Computed values

- antiperovskite Fe$_{3}$PtN: OFR2 magnetization M 1.65 μB/atom [experimental value: saturation moment per atom = 1.55 μB]
- Ti$_{2}$Au$_{4}$Ni$_{2}$B (space group I4/mmm): SevenNet-l3i5 (machine-learned potential) lowest optical-branch frequency at the BZ center (negative for an imaginary mode) -61.53 cm^-1
- BaSrZnGe (space group Amm2), constrained to the BaSrSnGe lattice: r2SCAN meta-GGA (remark: doubtful) room-temperature resistivity 358.8 uOhm cm
- SnTi$_{2}$S$_{6}$ (space group C2/m): r²SCAN+rVV10 volume 21.2 A^3/atom
- KO$_{2}$Cl (space group Cmcm): r2SCAN meta-GGA ε(0) 6.5
- Mg$_{2}$HfTiO$_{6}$ (space group R3), under uniaxial strain of +1.5% in the [0001] direction: r2SCAN meta-GGA mean lateral strain ε$_{lat}$ -0.338 %
- Zn$_{3}$STe$_{2}$ (space group P$\bar{3}$m1): WC DOS within ~0.2 eV of E$_{F}$ 0.371 states/eV per atom
- CsAuAlF6 (space group C2): HSE06 hybrid DFT lowest optical-branch frequency at the BZ center (negative for an imaginary mode) -54.34 cm^-1
- HfVCSi (space group Pmn2$_{1}$): optB88-vdW DOS within ~0.2 eV of E$_{F}$ 0.625 states/eV per atom
- Hg2Mg4SeTe5 (space group P3m1), -0.8% uniaxial strain along [11-20]: evGW@r²SCAN theoretical band gap E$_{g}$ 0.84 eV
- FeAu$_{7}$ (space group Fm$\bar{3}$m): BEEF-vdW (remark: not the ground state) compression modulus 115 GPa
- KBiTeSe (space group R3m): r2SCAN meta-GGA volume 33.8 A^3/atom
- YAl$_{2}$Ga$_{2}$N$_{5}$ (space group R3m): DFT (PBEsol) directionally averaged hole effective mass (harmonic mean) 0.710 mₑ
- Sc2Mg (space group Cmcm): HSE06 hybrid DFT (remark: without LO-TO splitting) maximum zone-center phonon frequency (no LO-TO splitting) 261 cm^-1
- YRhSi (space group P4/nmm): r2SCAN meta-GGA DOS within ~0.4 eV of E$_{F}$ 0.617 states/eV per atom
- BeMg$_{3}$Te$_{4}$ (space group P$\bar{4}$3m): SevenNet-l3i5 (machine-learned potential) ΔE$_{f}$ -0.73 eV/atom
- RbPbTlBr$_{6}$ (space group P312): DD-r²SCANH theoretical E$_{g}$^dir 3.578 eV
- MgY$_{3}$C (space group Pm$\bar{3}$m), constrained to the MgY$_{3}$O lattice: MACE-MPA-0 (machine-learned potential) (remark: without LO-TO splitting) maximum zone-center phonon frequency (no LO-TO splitting) 289 cm^-1
- Mo$_{3}$WO$_{12}$ (space group Cm), (001) plane strained biaxially by -1.2%: HSE06 hybrid DFT theoretical band gap E$_{g}$ 2.10 eV
- CaV$_{2}$Ga$_{4}$ (space group I4/mmm): r2SCAN meta-GGA DOS within ~0.2 eV of E$_{F}$ 0.586 states/eV per atom
- CsRbSn2O3 (space group R-3m), at 3 GPa: HSE06 hybrid DFT theoretical E$_{g}$^dir 1.478 eV
- MnCoNi10 (space group C2/m): r²SCAN+rVV10 ΔE$_{f}$ -0.07 eV/atom
- Sc3InN4 (space group P-43m): RPA@r²SCAN formation energy referenced to the F$\bar{4}$3m phases of InN and ScN -1.287 meV/atom
- AlGaN$_{2}$ (space group P4/mmm): WC (remark: doubtful: it includes the strain energy of another functional's geometry) formation energy referenced to the Fm$\bar{3}$m phases of AlN and GaN 34.77 meV/atom